Compound; Symmetry; System; Functional; Remark; Result
Y2NS; R3m, #160; -; HSE; -; "D(E) averaged from about 0.2 eV below to about 0.2 eV above EF 0.395 states/eV per atom; Fermi velocity averaged over the Fermi surface 4.320 10⁵ m/s"
Ta3Ru; Immm, #71; -; r²SCAN; -; "D(E) averaged from about 0.2 eV below to about 0.2 eV above EF 0.489 states/eV per atom; Fermi velocity averaged over the Fermi surface 5.339 10⁵ m/s"
niobium(II) oxide; Pm-3m, #221; -; r2SCAN+D3(BJ); -; D(E) averaged from about 0.2 eV below to about 0.2 eV above EF 0.337 states/eV per atom
TaTiMoP3; R3; -; GGA-PBEsol; -; "D(E) averaged from about 0.2 eV below to about 0.2 eV above EF 0.163 states/eV per atom; Hill-averaged shear modulus GH 130.4 GPa; aggregate Young's modulus Y (VRH) 321.2 GPa; second-order elastic constant C11 294.6 GPa; second-order elastic constant C12 103.5 GPa; second-order elastic constant C13 156.8 GPa"
La4Zn3Ga; R-3m, #166; -; optB88-vdW; -; D(E) averaged from about 0.2 eV below to about 0.2 eV above EF 1.112 states/eV per atom
RuIr3; Pm-3m, #221; -; vdW-DF3-opt2; -; "D(E) averaged from about 0.2 eV below to about 0.2 eV above EF 0.944 states/eV per atom; Fermi velocity averaged over the Fermi surface 6.362 10⁵ m/s; relative energy E_rel (reference: I4/mmm structure) -0.42 meV/atom"
Ca2FeCo3Si2P2; C2, #5; (001) biaxial strain, ε∥ = +2.4%, ε⊥ = 0; LAK; -; D(E) averaged from about 0.2 eV below to about 0.2 eV above EF 0.381 states/eV per atom
Pd3Ag; Pm-3m; -0.75% biaxial strain in the (001) plane; LAK; -; D(E) averaged from about 0.2 eV below to about 0.2 eV above EF 0.965 states/eV per atom
V4Cr; I4/m, #87; -; OFR2; -; D(E) averaged from about 0.2 eV below to about 0.2 eV above EF 1.395 states/eV per atom
La6Cu3Ni; Amm2, #38; uniaxial [010] strain of +1%, laterally clamped; r2SCAN+SOC; doubtful; D(E) averaged from about 0.2 eV below to about 0.2 eV above EF 0.964 states/eV per atom
ZrSSe; P-3m1; on the lattice of PtSSe; vdW-DF3-opt2; -; D(E) averaged from about 0.2 eV below to about 0.2 eV above EF 0.156 states/eV per atom
dititanium nitride; R-3m, #166; fixed Mo2N cell; HISS; -; "D(E) averaged from about 0.2 eV below to about 0.2 eV above EF 0.753 states/eV per atom; Fermi velocity averaged over the Fermi surface 3.306 10⁵ m/s"